Simulation summary

Compound	Symmetry	Case	Theory	Site spin magnetisation (Voronoi-cell integration) [electrons]
Si	-	$\mathrm{Sn_{Si}}$-$\mathrm{Zn_{Si}}$ complex, charge -1, spin 1/2, about C3v symmetry, nucleus: Sn with 3 Si at 2.53 to 2.54 Å and 1 Zn at 2.66 Å, part of the defect and with the most spin	DD-PBE0 on HSE06 geometries	0.270
4H-SiC	P63mc	vacancy of Si, 4H polytype, charge -3, spin 1/2, on the quasi-cubic site of Si, about Cs symmetry, nucleus: C with 3 Si at 1.83 to 1.84 Å, with the most spin	r2SCAN on HSE06 geometries	0.637
m-HfO$_2$	-	$\mathrm{C_{O}}$-$\mathrm{F_{O}}$ complex, charge +2, spin 1/2, on the O site with 3 Hf at a mean 2.08 Å and the O site with 3 Hf at a mean 2.08 Å, about C1 symmetry, nucleus: Hf with 5 O at 2.09 to 2.16 Å, 1 C at 2.20 Å and 1 F at 2.25 Å, 2.2 Å from the atom with the most spin	PBEsol on HSE06 geometries	0.035